Computed values

1. CuBSeS in Cc, Si on B's site: DD-RSH-CAM charge-state transition level (+1/-1) referenced to the VBM 2.16 eV, charge-state transition level (+1/-1) under the CBM 0.52 eV
2. ZnGa<sub>2</sub>GeN<sub>4</sub> in I-42m, Ga<sub>Ge</sub> defect: r²SCAN with HSE06 band edges (remark: further charges may be stable) charge-state transition level (0/-1) referenced to the VBM 0.43 eV, charge-state transition level (0/-1) under the CBM 2.56 eV
3. CdGaSbSe in R3m, Mn<sub>Ga</sub> defect: r²SCAN+rVV10 with HSE06 band edges charge-state transition level (0/-1) referenced to the VBM 0.20 eV, charge-state transition level (0/-1) under the CBM 0.76 eV
4. monoclinic double perovskite Sr<sub>2</sub>InNbO<sub>6</sub>, Cr<sub>Nb</sub> defect: hybrid DFT (HSE06) (remark: further charges may be stable) charge-state transition level (+1/0) referenced to the VBM 0.84 eV, charge-state transition level (+1/0) under the CBM 4.43 eV, charge-state transition level (0/-1) referenced to the VBM 1.48 eV, charge-state transition level (0/-1) under the CBM 3.80 eV, charge-state transition level (-1/-2) referenced to the VBM 2.52 eV, charge-state transition level (-1/-2) under the CBM 2.76 eV
5. Mg<sub>2</sub>HgZnS<sub>4</sub> in I-42m, Li<sub>Zn</sub> defect: hybrid DFT (HSE06) charge-state transition level (+1/-1) referenced to the VBM 0.85 eV, charge-state transition level (+1/-1) under the CBM 1.94 eV
6. Cd<sub>2</sub>ZnO<sub>3</sub> in Imm2, Zn<sub>i</sub> defect: r²SCAN with HSE06 band edges (remark: further charges may be stable) charge-state transition level (+2/+1) referenced to the VBM 1.22 eV, charge-state transition level (+2/+1) under the CBM 0.04 eV, charge-state transition level (+1/0) referenced to the VBM 1.25 eV, charge-state transition level (+1/0) under the CBM 0.01 eV
7. Sc<sub>2</sub>S<sub>3</sub> in P-1, Zr<sub>Sc</sub> defect, on the 2i (0.33, 0.84, 0.48) site: hybrid DFT (HSE06) (remark: further charges may be stable) charge-state transition level (+1/0) referenced to the VBM 2.01 eV, charge-state transition level (+1/0) under the CBM 0.22 eV
8. β-Si<sub>3</sub>N<sub>4</sub>, B<sub>Si</sub> defect: hybrid DFT (HSE06) charge-state transition level (0/-1) referenced to the VBM 0.81 eV, charge-state transition level (0/-1) under the CBM 4.97 eV
9. CuInHfS<sub>4</sub> in Imma, v<sub>Cu</sub> defect: hybrid DFT (HSE06) charge-state transition level (0/-1) referenced to the VBM 0.02 eV, charge-state transition level (0/-1) under the CBM 1.28 eV
10. YPS in Pnma, As<sub>S</sub> defect, direct coordinates 0.49 0.25 0.69, Wyckoff symbol 4c: r²SCAN with HSE06 band edges charge-state transition level (+1/0) referenced to the VBM 0.06 eV, charge-state transition level (+1/0) under the CBM 0.84 eV, charge-state transition level (0/-1) referenced to the VBM 0.58 eV, charge-state transition level (0/-1) under the CBM 0.32 eV
11. PdSO<sub>4</sub> in C2/c, Cu<sub>i</sub> defect: hybrid DFT (HSE06) charge-state transition level (+1/0) referenced to the VBM 1.93 eV, charge-state transition level (+1/0) under the CBM 1.22 eV
12. GeSeS in P2<sub>1</sub>/c, N<sub>Se</sub> defect: hybrid DFT (HSE06) charge-state transition level (0/-1) referenced to the VBM 1.17 eV, charge-state transition level (0/-1) under the CBM 1.44 eV